Computed values

H/Si(110) surface, H-covered everywhere but the reaction site, reaction CH3* + H* → CH4(g) (recombinative desorption) at two top atoms that surface each other across a trough (Si-CH3 and Si-H), A = 1.25 nm² per surface cell by HSE06-D3(BJ)//r2SCAN+rVV10 with a ωB97M-V cluster correction (remark: r2SCAN+rVV10 missed its lab check on barriers) => activation energy from the start of the reaction path 3.26 eV
methylated amorphous SiO2 (a model of SiOCH), with 2.8 Si-CH3 and 1.4 OH per nm², reaction EtOH → OEt* + H* (by O-H scission, opening one of the surface's Si-O bonds; EtOH = ethanol), 1.45 nm² cell by r2SCAN+rVV10 (remark: this method missed its lab check on barriers; one patch of a glass that a learned potential made; the slab may have a lower form) => energy barrier with respect to the adsorbed state 0.91 eV, saddle-point energy relative to the isolated reactants 0.14 eV